Simulation summary

Formula; Theory; Remark; Result
Pt(111) contact to MnS(100); r2SCAN+rVV10 with HSE06 band edges; this method failed a lab check: a barrier's change between two metals on one substrate; "Schottky barrier Φn 1.66 eV; Schottky barrier Φp 1.16 eV"
Pd(111)/hexagonal ZnS(0001)A [4H polytype]; r2SCAN+rVV10; -; "shortest film–substrate distance 2.14 angstrom; interfacial dipole -0.26 eV"